DFT results

| Compound | Symmetry | Theory | Result |
|---|---|---|---|
| Sr2AgZn3 | Imm2 | DFT (r2SCAN) | electrons per atom (filled shells, Ag 4d) 9.9; band centre from the Fermi level (filled shells, Ag 4d) -5.03 eV; electrons per atom (filled shells, Zn 3d) 10; band centre from the Fermi level (filled shells, Zn 3d) -7.37 eV |
| triclinic SrRuF6 | P-1 | DFT (r2SCAN) | bulk over shear modulus 2.00; longitudinal sound speed 4.18 km/s; transverse sound speed 2.29 km/s; mean sound speed 2.55 km/s; Debye temperature 325 K; minimum lattice thermal conductivity 0.89 W/(m K) |
| PaIrPO | P4/nmm | DFT (r2SCAN) | volume 15 Å³ per atom |
| orthorhombic ZrTi5Fe6 | Cmmm | DFT (r2SCAN) | calculated band gap 0.0 eV |